- clean InAs(110), surface As atom (bonded to 3 In, and to Si of the adsorbate; 0.3 Å below the adsorbate-free surface's top heavy atom) beside the adsorbed product of the step SiMe3(NMe2) → SiMe3* + NMe2*, adsorption density 0.64 nm⁻²: HSE06 ΔSCF on r2SCAN+rVV10 geometries (remark: its lab check passed, but had no case like this; the product may have lower forms) As 3d5/2 CLS relative to the substrate component 0.20 eV